Computed values

- 2H-AlN, Be-Mg pair (Be_Al–Mg_Al), charge -1, spin 1/2, about Cs symmetry, nucleus: Al with 4 N at 1.87 to 1.92 Å, 2.79 Å from the atom with the most spin: HSE06 (remark: the isotropic part lacks core polarization) ²⁷Al principal hyperfine constant Aii (smallest in magnitude) 2.52 MHz, intermediate-magnitude principal component of A(²⁷Al) 2.60 MHz, principal ²⁷Al hyperfine coupling of largest magnitude 3.65 MHz
- theta-Al2O3 in C2/m, Mg-H pair (Mg_Al–H_i), charge +1, spin 1/2, on the Al site with 6 O at a mean 1.93 Å, about C1 symmetry, nucleus: Al with 6 O at 1.87 to 1.98 Å, 1.98 Å from the atom with the most spin: HSE06 (remark: HSE06, which gave the structure, may spread the hole too far; the isotropic part lacks core polarization) ²⁷Al principal hyperfine constant Aii (smallest in magnitude) -13.0 MHz, intermediate-magnitude principal component of A(²⁷Al) -16.0 MHz, principal ²⁷Al hyperfine coupling of largest magnitude -16.0 MHz
- anatase (TiO2), Al-H pair (Al_Ti–H_i), charge +1, spin 1/2, about Cs symmetry, nucleus: Al with 6 O at 1.84 to 1.98 Å, part of the defect, 1.92 Å from the atom with the most spin: HSE06 (remark: a lower, rearranged state exists; the isotropic part lacks core polarization) ²⁷Al principal hyperfine constant Aii (smallest in magnitude) -17.6 MHz, intermediate-magnitude principal component of A(²⁷Al) -21.0 MHz, principal ²⁷Al hyperfine coupling of largest magnitude -21.1 MHz
- monoclinic ZrO2 in P21/c, Al-N pair (Al_Zr–N_O), charge -1, spin 1/2, on the O site with 3 Zr at a mean 2.09 Å, about C1 symmetry, nucleus: Al with 5 O at 1.86 to 2.10 Å and 1 N at 2.00 Å, part of the defect, 2.0 Å from the atom with the most spin: HSE06 (remark: this charge is never the stable one; the isotropic part lacks core polarization) ²⁷Al principal hyperfine constant Aii (smallest in magnitude) -31.9 MHz, intermediate-magnitude principal component of A(²⁷Al) -33.3 MHz, principal ²⁷Al hyperfine coupling of largest magnitude -34.3 MHz
- alpha-quartz GeO2 in P3121, Al on Ge's site next to F on O's site, charge -1, spin 1/2, about C1 symmetry, nucleus: Al with 3 O at 1.72 to 1.74 Å and 1 F at 1.73 Å, part of the defect, 3.28 Å from the atom with the most spin: HSE06 (remark: this charge is never the stable one; the isotropic part lacks core polarization) ²⁷Al principal hyperfine constant Aii (smallest in magnitude) 0.10 MHz, intermediate-magnitude principal component of A(²⁷Al) -0.38 MHz, principal ²⁷Al hyperfine coupling of largest magnitude 1.81 MHz